First-principles data

pair of neutral V and Cu atoms in vacuum, pair energy minus the sum of the isolated-atom energies, lowest state found by scalar-relativistic ωB97M-V (remark: not checked against measurements) → interaction energy (1.8 Å apart) 0.816 eV, interaction energy (2 Å apart) -0.770 eV
TaC (space group Fm-3m, no. 225), germanium diffusion via vacancies, replacing carbon, with a carbon-site vacancy as its partner by r2SCAN meta-GGA (remark: not checked against measurements; activation energies built on it missed their lab check) → migration barrier (in all three dimensions) 3.76 eV, top of the highest hop in which the guest moves (above the lowest guest-vacancy pair) 3.76 eV
aqueous species Ti(C4H3O6)(OH)3(H2O)²⁻, distorted octahedral, singlet, ligand bound by 1 alcohol O and 1 carboxyl O, protonated at alcohol O; ligand, in any protonation state: L-tartrate by B3LYP-D4/C-PCM with no outer waters → O-H bond length of the most positive H 0.969 Å, zero-point energy 377.7 kJ/mol, coordination number of Ti 6
La-doped monoclinic ZrO2 (P21/c) with La on 6.25% of cation sites and charge-compensating vacancies on 1.56% of O sites, εxx = εyy = 0% referred to the polar phase's (111) plane, this phase's own lowest-energy orientation, one SQS realization, Zr30La2O63 by DFT-LDA (remark: not checked against measurements) → shortest edge of the pseudocubic cell 4.923 Å, middle edge of the pseudocubic cell 5.048 Å, longest edge of the pseudocubic cell 5.271 Å
gas-phase electron-impact dissociative ionization In(OAc)3 + e⁻ → OAc⁺ (rearranged) + In(OAc)2 + 2e⁻ by ωB97M-V//ωB97X-D3(BJ) (remark: not checked against measurements) → thermochemical threshold energy at 0 K 11.83 eV
amorphous Ta2O5 film surface with an areal OH density of 4.7/nm², reaction Hf(NMe2)4 → HfC8H24N4(H2)* (in which the surface's O-H bond parts, with what it took from the surface in brackets; Hf(NMe2)4 = tetrakis(dimethylamido)hafnium) at a full inhibitor layer of trimethoxy(propyl)silane (bound by Si(nPr)(OMe)3 + H* → SiC5H13O2* + CH4O; 1.6 per nm²), supercell area 1.27 nm², p_gas = 10 Pa by transition-state theory on r²SCAN+rVV10 (remark: not checked against measurements; from a constrained structure, not a true saddle; one patch of a glass that a learned potential made; the product can fall back, so it assumes a further step that takes 1 s; the slab has a lower form; the top may be a constrained point on the way into the layer; with estimated vibrations) → log10 of the net rate per site in s⁻¹, ignoring competing reactions (150 °C) -10.5, log10 of the net rate per site in s⁻¹, ignoring competing reactions (250 °C) -12.3, log10 of the net rate per site in s⁻¹, ignoring competing reactions (350 °C) -13.5
TlMgLi2 (space group Fm-3m, no. 225), r2SCAN-relaxed structure by HSE06 + Boltzmann transport with a constant mean free path (remark: the same calculation in r2SCAN missed its lab check) → apparent carrier density from the size of the mean Hall coefficient at 295 K 7.58 ×10²² cm⁻³, Hall mobility at 295 K per nm of mean free path 0.720 cm²/(V s)
am-SiO2 with a surface OH concentration of 4.1 per nm², Cl atom (in BCl2; bonded to B; one of 2 alike) of the adsorbed product of the step O-H* + BCl3 → O-BCl2* + HCl, adsorbed at an areal density of 0.69/nm² by HSE06 ΔSCF on r²SCAN+rVV10 geometries (remark: not checked against measurements; one small patch, and a learned potential made the glass; the surface is metastable, as it has a lower form; the product may have lower forms) → core-level Cl 2p3/2 binding-energy shift (relative to Cl bonded to B in gaseous BCl3) -0.74 eV